Fd-3m C(110) on P63mc CdSe(11-20)
functional: r2SCAN+rVV10 with HSE06 band edges
valence-band offset (film minus the substrate): 0.205 eV
conduction-band offset (film minus the substrate): 4.05 eV

InAs/In0.625Al0.125Ga0.25As0.625P0.375 on InP(001)
functional: HSE06 + spin-orbit coupling
conduction-band offset (second layer minus the first layer): 0.412 eV
valence-band offset (first layer minus the second layer): 0.337 eV
theoretical band gap of the first layer: 0.319 eV
theoretical band gap of the second layer: 1.07 eV

cubic C(100) with a SiGe(110) overlayer
functional: r2SCAN+rVV10
minimum atom–atom distance between film and substrate: 1.89 Å

rhombohedral MoS2(0001) with a NbAs2(001) overlayer
functional: r2SCAN+rVV10
remark: this method failed a lab check: work of separation
ideal work of separation: 1.06 J/m²

orthorhombic BiVO4(010) on top of ScNbO4(010)
functional: r2SCAN+rVV10 with HSE06 band edges
valence-band offset (film minus the substrate): 0.0134 eV
conduction-band offset (film minus the substrate): -1.57 eV

Y(0001) on Ta2C(0001) (anti-CdI2 structure)
functional: r2SCAN+rVV10
ideal work of separation: 3.28 J/m²
W_ad (capped at 2γ_metal): 2.42 J/m²
equilibrium wetting angle θ_eq: 0 deg
interlayer distance at the interface: 2.68 Å

Bi2SiO5(100) with a NaCl(100) overlayer
functional: r2SCAN+rVV10
ideal work of separation: 0.728 J/m²
minimum atom–atom distance between film and substrate: 2.29 Å
interfacial dipole: -1.13 eV

monoclinic HfO2(11-1) with a Ca4As2O(001) overlayer
functional: r2SCAN+rVV10
ideal work of separation: 0.865 J/m²
minimum atom–atom distance between film and substrate: 2.32 Å
interfacial dipole: -0.400 eV